{"formula": "As-doped 2H-MoS2 (P63/mmc) with 1.56% of S sites substituted (5.8×10²⁰ cm⁻³)", "case": "layered bulk, q = 0 dopants in a periodic supercell, cell fixed at the host r2SCAN+rVV10 lattice, dopant site 3m", "xc": "r²SCAN+rVV10", "remark": "not checked against measurements", "mean NN distance d_NN of As [Å]": 2.539, "As displacement from the substitutional site [Å]": 0.19, "average bond length of the replaced host atom before doping [Å]": 2.405}